DFT results

According to GGA-PBEsol, a neutral Ti antisite on the Th site in O6 Th1 Ti1 Zr1 in Cm, no. 8 (simulation box of 36 atoms) has a calculated max. energy gap near E_F of 3.176 eV and a calculated electronic gap between occupied and empty levels of 3.176 eV.
At the r²SCAN level, a neutral F interstitial defect in c-BN (simulation box of 54 atoms) (remark: doubtful) shows a maximum spin magnetic moment on a single atom of 0.568 μ_B.
According to r²SCAN, the (100) As2 Ir1 La1 Rh1 surface in P4/nmm, no. 129 (6.5 Å thick layer) has an average distance from each atom to its closest neighbor of 2.559 angstrom, a film thickness measured between the outermost atomic centers of 4.761 angstrom and a min. internuclear distance of 2.364 angstrom.
At the PET-MAD-S 1.6 (machine-learned potential) level, the (001) Ag1 Cu1 surface in Cmmm, no. 65 (12.4 Å thick layer) shows a surface energy of 1.37 J/m2.
According to r²SCAN+rVV10, Zn at the Cu position (site 1 of 2) in Al2 Cu2 Ir1 Ni1 Ti2 in P4̄m2, no. 115 (1 of 8 replaced) has a substitution energy of 0.10 eV.
According to r²SCAN, a (001) slab of Rh2 Ta1 (~12 Å thick) has a density of states within about 0.2 eV of the Fermi energy of 0.516 states/eV per atom.
At the GGA-PBEsol level, the (110) surface of Pd2InAl in P4/mmm (13.0 Å film) shows a calculated bandgap energy of 0.00 eV.
According to GW (G0W0@r²SCAN), a neutral N-site vacancy (3-fold site) in Al1 B4 N5 in I4̄, no. 82 (simulation box of 30 atoms) has a calculated max. energy gap near E_F of 2.123 eV and a calculated electronic gap between occupied and empty levels of 1.980 eV.